Calculated properties

Compound; Symmetry; Case; Theory; Remark; Result
F-covered Ir(111) at a coverage of 23.6 F atoms/nm², starting from the clean surface; -; surface unit cell of 0.76 nm²; RPBE//r2SCAN+rVV10; "a rebuilt layer, which a real surface needn't reach; r2SCAN+rVV10 missed its lab check on level shifts"; "work function (WF) 7.75 eV; work function change relative to the unmodified surface 2.39 eV"
Cl-covered Al(111) at a coverage of 4.8 Cl atoms/nm², starting from the clean surface; -; surface unit cell of 0.83 nm²; r2SCAN+rVV10; "a rebuilt layer, which a real surface needn't reach; this method missed its lab check on level shifts"; "work function (WF) 5.19 eV; work function change relative to the unmodified surface 1.00 eV"
an adlayer of dmpd on Ru(10-15); -; 1.69 nm² cell, dmpd: 2,4-dimethylpentadienyl; rev-vdW-DF2; -; "Φ at 2.4 adsorbates per nm² 3.68 eV; average Bader charge per adsorbate at a coverage of 2.4 nm⁻² -0.45 e"
a rearranged form of bare C54-TiSi2(001), after adsorbing 11.5 H per nm²; -; 1.57 nm² cell; RPBE//r2SCAN+rVV10; a rebuilt layer, which a real surface needn't reach; "work function (WF) 4.15 eV; work function change relative to the unmodified surface -0.15 eV"
layer of NH2 adsorbed on the silicon-terminated (210) face of TiSi (indexed with b < c < a); -; 0.97 nm² surface supercell; rev-vdW-DF2; "the surface itself rearranges; at best metastable in rev-vdW-DF2"; "Φ at 14.4 adsorbates per nm² 2.01 eV; average Bader charge per adsorbate at a coverage of 14.4 nm⁻² -0.79 e"
O-covered Cu(110) at a coverage of 22.3 O atoms/nm², starting from the clean surface; -; surface unit cell of 0.72 nm²; RPBE//r2SCAN+rVV10; "a rebuilt layer, which a real surface needn't reach; r2SCAN+rVV10 missed its lab check on level shifts; r2SCAN+rVV10's magnetism here may be an artefact"; "work function (WF) 5.07 eV; work function change relative to the unmodified surface 0.77 eV"
Mo(110), with half a layer of O in threefold hollows (2×1); -; surface unit cell of 1.12 nm²; rev-vdW-DF2//r2SCAN+rVV10; -; work function (WF) 5.33 eV
rhodium aluminide; Pm-3m; free-standing [110] nanowire (d = 1.52 nm), modeled as a periodic Al29Rh29 cell of 58 atoms; PBEsol on rescaled r2SCAN geometries; this method missed its lab check on elements' work functions; WF 4.25 eV
CO on HfN(100) with mixed Hf/N termination; -; 1.03 nm² surface supercell; rev-vdW-DF2; "the surface itself rearranges; at best metastable in rev-vdW-DF2; a forced packing, past saturation; the program warned about an electronic state"; "Φ at 15.6 adsorbates per nm² 5.36 eV; average Bader charge per adsorbate at a coverage of 15.6 nm⁻² -0.42 e"
IrAl; Pm-3m; free-standing 1.06 nm thick (110) film, 5 atomic layers, with 7.9 N atoms/nm² adsorbed in an ordered layer on the top face; RPBE on rescaled r2SCAN geometries; this method missed its lab check on elements' work functions; electron work function W, mean of the top and bottom sides 5.31 eV
CO adlayer on the Si-terminated PtSi(011) surface (axes b < a < c); -; 1.58 nm² surface supercell; rev-vdW-DF2; "the surface itself rearranges; at best metastable in rev-vdW-DF2"; "Φ at 7.6 adsorbates per nm² 5.07 eV; average Bader charge per adsorbate at a coverage of 7.6 nm⁻² -0.39 e; Φ at 10.8 adsorbates per nm² 5.32 eV; average Bader charge per adsorbate at a coverage of 10.8 nm⁻² -0.46 e"
layer of atomically adsorbed chlorine on the (110) face of tetragonal MoSi2 terminated by molybdenum and silicon; -; 1.25 nm² surface supercell; rev-vdW-DF2; -; "Φ at 7.2 adsorbates per nm² 5.92 eV; average Bader charge per adsorbate at a coverage of 7.2 nm⁻² -0.55 e; Φ at 8.8 adsorbates per nm² 5.78 eV; average Bader charge per adsorbate at a coverage of 8.8 nm⁻² -0.57 e; Φ at 9.6 adsorbates per nm² 5.58 eV; average Bader charge per adsorbate at a coverage of 9.6 nm⁻² -0.57 e"
tungsten disilicide; I4/mmm; freestanding 0.68 nm thick membrane with (110) surface orientation, made, 3 layers of atoms, upper face decorated with ordered oxygen adatoms at an areal density of 5.6 nm⁻²; PBEsol on rescaled r2SCAN geometries; this method missed its lab check on elements' work functions; electron work function W, mean of the top and bottom sides 4.69 eV
initially unpassivated cubic TaN(100) with oxygen adsorbed to an areal density of 1.3 atoms/nm²; -; surface unit cell of 0.77 nm²; RPBE//r2SCAN+rVV10; "a rebuilt layer, which a real surface needn't reach; the starting surface has a lower form"; "work function (WF) 3.79 eV; work function change relative to the unmodified surface 0.85 eV"
Si-terminated Mo3Si(110) with an adlayer of Mo atoms; -; 1.35 nm² surface supercell; rev-vdW-DF2; -; "Φ at 0.7 adsorbates per nm² 4.50 eV; average Bader charge per adsorbate at a coverage of 0.7 nm⁻² 0.17 e; Φ at 17.7 adsorbates per nm² 4.19 eV; average Bader charge per adsorbate at a coverage of 17.7 nm⁻² 0.04 e"
layer of adsorbed PF3 on Ni/Si-terminated NiSi(010) (lattice parameters b < a < c); -; 1.16 nm² surface supercell; rev-vdW-DF2; "the surface itself rearranges; at best metastable in rev-vdW-DF2; a forced packing, past saturation"; "Φ at 6.9 adsorbates per nm² 5.58 eV; average Bader charge per adsorbate at a coverage of 6.9 nm⁻² -0.22 e"
niobium; Im-3m; freestanding 0.66 nm thick membrane with (100) surface orientation, made, 4 monolayers; PBEsol on rescaled r2SCAN geometries; this method missed its lab check on elements' work functions; WF 3.71 eV
CN on Co(0001); -; 0.85 nm² surface supercell; rev-vdW-DF2; the surface itself rearranges; "Φ at 5.9 adsorbates per nm² 6.06 eV; average Bader charge per adsorbate at a coverage of 5.9 nm⁻² -0.79 e; Φ at 7.1 adsorbates per nm² 6.47 eV; average Bader charge per adsorbate at a coverage of 7.1 nm⁻² -0.73 e"
(CH3)3CN-covered Mo/N-terminated β-Mo2N(001) surface; -; 1.08 nm² surface supercell; rev-vdW-DF2; a forced packing, past saturation; "Φ at 4.6 adsorbates per nm² 2.83 eV; average Bader charge per adsorbate at a coverage of 4.6 nm⁻² -0.79 e; Φ at 5.6 adsorbates per nm² 2.98 eV; average Bader charge per adsorbate at a coverage of 5.6 nm⁻² -0.65 e"
scandium trialuminide; Pm-3m; freestanding 0.71 nm thick membrane with (111) surface orientation, made, 3 layers of atoms, upper face decorated with ordered fluorine adatoms at an areal density of 3.5 nm⁻²; PBEsol on rescaled r2SCAN geometries; this method missed its lab check on elements' work functions; electron work function W, mean of the top and bottom sides 4.29 eV
cobalt aluminide; Pm-3m; freestanding 1.4 nm thick membrane with (110) surface orientation, made, 7 monolayers; RPBE on rescaled PBEsol geometries; this method missed its lab check on elements' work functions; WF 4.73 eV
TiN; Fm-3m; free-standing 0.83 nm diameter [100] nanowire, 24 atoms per repeat, as Ti12N12; DFT-r2SCAN; this method missed its lab check on elements' work functions; WF 2.64 eV
CoSi2(111) (bare, Si-Co-Si termination); -; inhibitor layer of butanethiol (bound by BuSH → C4H9S* + H*), 1.10 nm² supercell, coverage of 0.9 molecules/nm²; r2SCAN+rVV10; -; surface work function 4.53 eV
clean (110) surface of tungsten; -; full inhibitor layer of butyl(dimethylamino)dimethylsilane (bound by SiMe2(nBu)(NMe2) → SiC8H20N* + ½ H2), 1.48 nm² supercell, coverage of 2.0 molecules/nm²; r2SCAN+rVV10; -; surface work function 2.85 eV